Calculated properties

B3LYP-D4/C-PCM with no outer waters run on aqueous [ZnF(OH)(H2O)3], trigonal bipyramidal, singlet finished: bond length d(Zn-F) = 1.912 Å, Zn–O distance to the hydroxido ligand = 1.918 Å, minimum Zn–O(H2O) bond distance = 2.130 Å, length of the longest zinc–water bond = 2.241 Å